Computed values

Q: What does MS1 give for AlB2-type ZrB2 (biaxially strained by +0.5% in the (10-10) plane)?
A: The mean density of states in a window of roughly ±0.2 eV centred on E_F is 0.101 states/eV per atom, the strain-induced change in total energy is 0.875 meV per atom and the average in-plane stress (σ_xx + σ_yy)/2 (tensile > 0) is 2.948 GPa.

Task: estimate the WC result for InPd2Cu (Fm-3m).
Answer: mean density of states in a window of roughly ±0.2 eV centred on E_F 0.410 states/eV per atom and average Fermi velocity 7.991 10⁵ m/s

Task: estimate the r²SCAN+SOC result for HfTaGa (Fmmm).
Answer: mean density of states in a window of roughly ±0.2 eV centred on E_F 0.329 states/eV per atom

Task: estimate the r²SCAN+SOC result for Al4N2PAs (P3m1).
Answer: mean density of states in a window of roughly ±0.2 eV centred on E_F 0.044 states/eV per atom

Q: What does HSEsol give for CoRh2Pt (I-4m2) (on the lattice of RuRh2Pt)?
A: The mean density of states in a window of roughly ±0.2 eV centred on E_F is 0.631 states/eV per atom, the spin polarisation near the Fermi level is 28.23 % and the maximum local spin moment is 2.453 μ_B.

Task: estimate the r²SCAN+rVV10 result for Pt2TaS3Se3 (P3m1) (uniaxial strain ∥ [1-100]: -2.4%, transverse dimensions constant).
Answer: mean density of states in a window of roughly ±0.2 eV centred on E_F 0.232 states/eV per atom

Q: What does WC give for AlCuTi (P4/nmm) (using the VCuAl cell parameters)?
A: The mean density of states in a window of roughly ±0.2 eV centred on E_F is 0.820 states/eV per atom.

Task: estimate the r²SCAN+rVV10 result for PtFeF6 (R-3) (using the CuPtF6 cell parameters).
Answer: mean density of states in a window of roughly ±0.2 eV centred on E_F 0.301 states/eV per atom, spin polarisation near the Fermi level -100 % and maximum local spin moment 3.923 μ_B